First-principles data

* SrOF (C2/m): LDA electron effective mass 1.01 m_0
* AgGaSTe (I212121, no. 24): r2SCAN electron effective mass 0.13 m_0
* CsBeAs (P-6m2, no. 187): vdW-DF3-opt1 (remark: doubtful) electron effective mass 0.34 m_0
* SrSnTe2 (R-3m, no. 166): r2SCAN electron effective mass 0.22 m_0